* CoAuGeSi [Pmn21], -3.6% biaxial strain in the (010) plane: DFT-PBE density of states within about 0.2 eV of the Fermi level 0.385 states/eV per atom
* LaGa2 [P6/mmm], on the lattice of LaCu2: RPBE density of states within about 0.2 eV of the Fermi level 0.600 states/eV per atom, mean Fermi velocity 4.579 10⁵ m/s
* Cu2SeTe, two-dimensional crystal: AM05 density of states within about 0.2 eV of the Fermi level 0.500 states/eV per atom
* cubic Li2CdPb [Fm-3m]: DFT-r2SCAN density of states within about 0.2 eV of the Fermi level 0.320 states/eV per atom, mean Fermi velocity 10.46 10⁵ m/s
* tetragonal Ti2Cd [I4/mmm]: DFT-PBE density of states within about 0.2 eV of the Fermi level 0.659 states/eV per atom
* Bi2O2Te [I4/mmm]: DFT-PBE density of states within about 0.2 eV of the Fermi level 0.037 states/eV per atom
* hexagonal LiHg3 [P6_3/mmc], (0001) biaxial strain, ε∥ = +3.6%, ε⊥ = 0: DFT-r2SCAN density of states within about 0.2 eV of the Fermi level 0.299 states/eV per atom
* monoclinic SnMoTe4 [P2/m]: r²SCAN+rVV10 density of states within about 0.2 eV of the Fermi level 0.598 states/eV per atom